When a tin atom occupying an indium lattice site (site 3 of 3) in GaIn8Ca2 (space group Cmmm) (1 out of 24) is calculated with DFT-r2SCAN, the DOS near EF (about ±0.4 eV) is 0.419 states/eV per atom.
When a neutral scandium-on-platinum antisite (site 1 of 2) in Pt4ScMgSi2 (space group Amm2) (24 atoms per supercell) is calculated with DFT-HSE06, the DOS near EF (about ±0.4 eV) is 0.294 states/eV per atom.